amorphous InGaZnO₄ with a low mass density of 5.53 g cm⁻³, In atom (with a share of the trapped electrons; neighbours O at 2.22, 2.23 and 2.26 Å; H at 1.82 Å; nearest metal In at 2.84 Å; 1.82 Å from the defect) at an O vacancy holding one H (charge -1; as H on metal; the missing O was bonded to 4 In; nearest metals In at 1.9 Å, In at 2.0 Å, In at 2.5 Å, In at 2.7 Å and Ga at 3.6 Å) | HSE06 on r2SCAN geometries (remark: such values missed their lab check, which had only other elements; a learned potential made the glass; metals trap two of the electrons, and in HSE06 such forms are almost never as stable as charge +1; includes a lasting rearrangement of the glass) | ¹¹⁵In quadrupolar coupling constant C_Q: -348 MHz | electric field gradient asymmetry parameter: 0.34